* Si vacancy with added 4 H near the interface of SiO2 on the polar faces of 4H-SiC, 0.7 Å deep in 4H-SiC, interface 1, Si-face (0001) 4H-SiC/SiO₂: r²SCAN (remark: one site in one model; the defect moves or rebonds away from this site; includes a wider rearrangement of the stack; not checked against measurements) binding energy (positive if bound) relative to 4 separate atoms of interstitial H 7.0 Å into the 4H-SiC (Fermi level at the VBM of 4H-SiC) 7.89 eV, binding energy (positive if bound) relative to 4 separate atoms of interstitial H 7.0 Å into the 4H-SiC (Fermi level at mid-gap of 4H-SiC) 15.02 eV